## MgO, N-vacancy pair (N_O–V_Mg), charge -2, spin 1/2, about C4v symmetry, nucleus: Mg with 5 O at 2.05 to 2.18 Å and 1 N at 2.09 Å, 2.09 Å from the atom with the most spin, mean of 4 alike
HSE results
remark: the isotropic part lacks core polarization
²⁵Mg isotropic hyperfine coupling constant: 3.91 MHz
anisotropic ²⁵Mg hyperfine coupling constant b (A∥ = a + 2b): -0.23 MHz